Calculated properties

At the DFT-PBEsol level, Ru diffusion along the Cu(111)/β-Si3N4(0001) coincidence interface (matched at 9:1 surface cells, rotated by 0°, Si3N4 strained by -0.3% and -0.3%) (remark: the same calculation in r2SCAN missed its lab check; an idealized interface) shows an energy of substitutional Ru relative to the lowest-energy Ru configuration there of 0.00 eV, an energy difference between the substitutional Ru–vacancy pair on Cu sites and the most stable state of Ru there of 0.79 eV and an interstitial or interstitialcy Ru defect energy, with the most stable Ru state there as zero of 0.45 eV.